Computed values

formula & case & theory & remark & cation sublattice layer spacing L1–L2 (L1 at the positive face of the polarization P) [angstrom] & cation sublattice layer spacing L2–L3 (L1 at the positive face of the polarization P) [angstrom] & cation sublattice layer spacing L3–L4 (L1 at the positive face of the polarization P) [angstrom] & cation sublattice layer spacing L4–L5 (L1 at the positive face of the polarization P) [angstrom] \\
\hline
free-standing slab model of the (011) surface of polar orthorhombic Pmn2_1 HfO$_2$ containing 5 cation layers & 2 O replaced with 2 NH per face per 43 Å² surface unit cell, indices based on a 3.4 × 5.1 × 3.8 Å unit cell & r2SCAN+rVV10 & not checked against measurements; it may have no barrier to the lower form; only metastable & 3.000 & 3.046 & 3.034 & 2.991 \\